DFT results

HSE06-D3(BJ)//r2SCAN+rVV10 predicts that a neutral Sn atom on Ge's site in H-covered Ge(111) (1.25 nm² cell) (remark: r2SCAN+rVV10 missed its lab check) has a segregation energy from the eighth atomic layer to the top atomic layer (negative if favourable) of 0.11 eV, a segregation energy from the eighth atomic layer to the second atomic layer (negative if favourable) of 0.01 eV, a segregation energy from the eighth atomic layer to the third atomic layer (negative if favourable) of -0.04 eV and a segregation energy from the eighth atomic layer to the fourth atomic layer (negative if favourable) of -0.01 eV.
transition-state theory on HSE06-D3(BJ)//r2SCAN+rVV10 gives methoxo(methyl)bis(methylcyclopentadienyl)hafnium adsorbed on a full inhibitor layer of butanal (bound by butanal → C4H8O*; 0.9 per nm²) on amorphous Si3N4 with 4.3 NH2 and 4.3 NH per nm² (1.16 nm² cell, gas at 10 Pa) (remark: not checked against measurements; one patch of a glass that a learned potential made; the slab has a lower form; with estimated vibrations) a log10 of the fractional coverage of physisorbed or chemisorbed intact molecules in equilibrium with the gas at 250 °C, not counting reactions of -4.1.
r2SCAN gives a Zn atom (bonded to 5 O; 3.63 Å from the defect) at interstitial H (charge +1; as a hydroxyl; nearest metals Zn at 2.4 Å, Zn at 2.5 Å, Zn at 2.6 Å, In at 2.7 Å and Zn at 2.9 Å) in InGaZnO4 in the amorphous phase (remark: such values missed their lab check; a learned potential made the glass; includes a lasting rearrangement of the glass) a C_Q(⁶⁷Zn) of -9.6 MHz and an EFG asymmetry parameter η of 0.44.
LDA gives the 8-formula-unit perovskite SrTiO3 cell containing 1 Zn and 2 Nb in place of Ti atoms (lowest arrangement found, stress-free, space group P4, pseudocubic axes a ≤ b ≤ c, single domain at 0 K and fixed strain) (remark: the same calculation in r2SCAN+rVV10 missed its lab check; functionals give different space groups; the cell is polar, so this may be a frozen ferroelectric's response; omits the quantum motion that keeps real SrTiO3 non-polar) a secant permittivity along a between ±1 MV/cm of 151, a field-induced polarization along a at 1 MV/cm of 13.32 μC/cm2 and a stored energy density ∫E dP from 0 to 1 MV/cm along a of 4.93 J/cm³.
scalar-relativistic r2SCAN predicts that an isolated pair of neutral Ne and La atoms (lowest electronic state found, positive if the La end is positive) has an electric dipole moment at an internuclear distance of 1.8 Å of -1.64 D, an electric dipole moment at an internuclear distance of 2 Å of -1.32 D, an electric dipole moment at an internuclear distance of 2.2 Å of -1.22 D, an electric dipole moment at an internuclear distance of 2.4 Å of -1.14 D, an electric dipole moment at an internuclear distance of 2.6 Å of -1.06 D and an electric dipole moment at an internuclear distance of 2.8 Å of -0.93 D.
DLPNO-CCSD(T)/CBS//B3LYP-D4 plus ωB97M-V/SMD solvation gives the cleavage of the Si–F bond in the Si(SiH3)3–F cluster model of halogen-etched silicon by OH⁻ in aqueous solution (2 further explicit waters, etchant at 1 mol/L, associative path) (remark: this method missed its lab check) a Gibbs free energy of association of the separated reactants into the reactant complex at 25 °C of 34.3 kJ mol⁻¹, a Gibbs free energy change for forming the intermediate adduct from the separated reactants at 25 °C of -21.5 kJ mol⁻¹, a ΔG(isolated reactants → transition state 2) for cleavage of the Si–F bond at 25 °C of -7.7 kJ mol⁻¹ and a relative free energy of the product complex (PC) at 25 °C, with the sum of the isolated reactants set to zero of -45.9 kJ mol⁻¹.
scalar-relativistic r2SCAN gives a free pair of neutral titanium and cadmium atoms (lowest electronic state found, positive if the Cd end is positive) an electric dipole moment at an internuclear distance of 0.7 Å of -2.99 D, an electric dipole moment at an internuclear distance of 0.8 Å of -2.81 D, an electric dipole moment at an internuclear distance of 0.9 Å of -3.19 D, an electric dipole moment at an internuclear distance of 1 Å of -3.82 D, an electric dipole moment at an internuclear distance of 1.1 Å of -4.46 D and an electric dipole moment at an internuclear distance of 1.2 Å of -5.07 D.
r2SCAN+rVV10 gives a Ta atom (in Cl4Ta; bonded to 4 Cl, and to 3 Ir of the surface) of the adsorbed product of the step TaCl5 → TaCl4* + Cl* on bare Ir(111) (coverage 0.98 per nm²) (remark: the product may have lower forms) a smallest bonded Ta–Cl distance of 2.29 Å, a longest Ta–Cl bond length of 2.44 Å, a shortest Ta–Ir bond length to the surface of 2.39 Å, a d_max(Ta–Ir_surf) of 3.21 Å and a height h above the top non-H atom of the adsorbate-free slab of 2.3 Å.
ωB97M-V//r2SCAN+rVV10 gives the reaction C2H2(g) → C2H2* (addition to dangling bonds; one C atom bonds to the bare site) at a bare Si atom on otherwise hydrogen-covered 4H-SiC(0001) (a neighbouring Si bears H, 0.98 nm² cell) (remark: r2SCAN+rVV10 missed its lab check on barriers) a surface reaction barrier from the adsorbed reactant, E_act of 0.11 eV, a saddle-point energy relative to the separated reactants of -0.08 eV, a backward reaction barrier of 1.22 eV and an overall activation energy, largest rise from any state to a later one of 0.11 eV.
PBEsol (partly with r2SCAN force constants) + T-matrix and Boltzmann transport gives Nb_Si in diamond cubic Si [Fd-3m] (charge +1, Nb relaxed off the site, no free-carrier scattering, 1e20 defects/cm³) (remark: the same calculation in r2SCAN missed its lab check on dopants that give free carriers; from a small supercell, whose images affect the defect strongly) a mean phonon relaxation rate due to defect scattering at 1 THz of 0.45 ns⁻¹, a mean phonon relaxation rate due to defect scattering at 1.5 THz of 2.9 ns⁻¹, a mean phonon relaxation rate due to defect scattering at 2 THz of 15 ns⁻¹, a mean phonon relaxation rate due to defect scattering at 3 THz of 250 ns⁻¹, a mean phonon relaxation rate due to defect scattering at 4 THz of 160 ns⁻¹ and a mean phonon relaxation rate due to defect scattering at 6 THz of 150 ns⁻¹.
rev-vdW-DF2//r2SCAN+rVV10 gives the reaction HF(g) → HF(surface, split or whole) on HF/β-Ga2O3(010) (reconstructed, initially bare, HF coverage 7.3 nm⁻²) (1.37 nm² cell) (remark: not checked against measurements; a rebuilt layer, which a real surface needn't reach) an integral reaction energy at this coverage, averaged from zero coverage of -1.60 eV and an interval-averaged reaction energy (coverage from 5.1/nm² to the current coverage) of -1.18 eV.
CCSD(T)//PBE0-D3(BJ) gives the gas-phase reaction ZnMe(NHtBu) → ZnMe(NH2) + Me2C=CH2 (remark: not checked against measurements) a reaction enthalpy at 298 K of 66.1 kJ mol⁻¹.
ωB97M-V//ωB97X-D3(BJ) predicts that the gas-phase dissociative ionization e⁻ + AuMe(PH3) → Au(PH3) + CH3⁺ + 2 e⁻ (remark: not checked against measurements) has a thermochemical threshold at 0 K of 12.96 eV.
LDA gives rock salt AlN with In on 41.7% of the cation sites (stress-free, one quasi-random Al28In20N48 cell) (remark: the same calculation in r2SCAN+rVV10 missed its lab check) an energy difference from the wurtzite phase, E − E_wurtzite of 493.1 meV per formula unit.
rev-vdW-DF2//r2SCAN+rVV10 predicts that the reaction RuCp2 → C10H9Ru* + H* (by C-H scission; RuCp2 = bis(cyclopentadienyl)ruthenium) at a full inhibitor layer of bis(dimethylamino)dimethylsilane (bound by SiMe2(NMe2)2 → SiC6H17N2* + ½ H2; 1.9 per nm²), less one molecule per cell, on bare (0001) face of ruthenium (1.57 nm² cell) (remark: not checked against measurements; the top may be a constrained point on the way into the layer) has an ETS − E(separated reactants) of -0.37 eV and a shift of the transition-state energy by the inhibitor, inhibited less uninhibited surface, each at its best site of 1.35 eV.
PBE0-D3(BJ)//ωB97X-D3(BJ) predicts that the gas-phase dissociative ionization e⁻ + TaCl3(NMe2) → TaCl2(NMe2)⁺ + Cl + 2 e⁻ (remark: not checked against measurements) has a thermochemical threshold at 0 K of 11.06 eV.